We ran r2SCAN ΔSCF on r2SCAN+rVV10 geometries on a surface Ti atom (bonded to 5 O, and to C of the adsorbate; 0.7 Å below the adsorbate-free surface's top heavy atom) beside intact adsorbed pyrrole on clean (101) face of TiO₂ in the anatase structure (adsorbate coverage of 0.86 per nm²) (remark: less sure for a transition metal in a compound) and found that its initial-state part of the Ti 2p3/2 shift (relative to the substrate's own line) is -0.19 eV.